Computed values

We ran r2SCAN+SOC on Hf substituting for Nb in Nb2Zn3Ga (R-3m) (1 in 8) and found that its N(E) within ~0.4 eV of EF is 0.432 states/eV per atom.

We ran PBEsol on Sn-site Cu in L12 Pt₃Sn (1 in every 8 substituted) and found that its energy of substitution is 1.28 eV.

When VNbO₄ (C2/c, No. 15) is calculated with r2SCAN+D3(BJ)-ATM, the E_f is -2.76 eV per atom.

We ran r²SCAN on the (100) surface of Hf2CrSi2 (P4/mbm) (6.4 Å film) (remark: doubtful: it includes the strain energy of another functional's geometry) and found that its surface energy per unit area is 2.24 J/m^2.

We ran HSE12s on the (100) surface of Cd3Zn2Se2Te3 (Imm2) (4.3 Å film) and found that its calculated smallest valence-to-conduction band gap at the same k-point is 2.519 eV.

We ran r2SCAN+rVV10 on Ni₉Si₂Sb (P4/mmm, No. 123) and found that its E_f is -0.32 eV per atom.

When Sn-site Lu (site 1 of 2) in SnS₂ (R3̄m, No. 166) (1 in every 12 substituted) is calculated with HLE17, the total spin moment per cell is 1 μB and the largest atomic spin magnetic moment is 0.094 μB.

We ran vdW-DF-cx on rutile WO2 (P42/mnm) and found that its N(E) within ~0.4 eV of EF is 0.314 states/eV per atom.